Simulation summary

Q: What does hybrid DFT (HSE06) give for CdCu2GeSe3S (Cm)?
A: The calculated least direct gap is 1.02 eV.

Q: What does hybrid DFT (HSE06) give for Hf2BiPrO7 (Cc) (remark: 4f levels left out)?
A: The calculated least direct gap is 4.96 eV.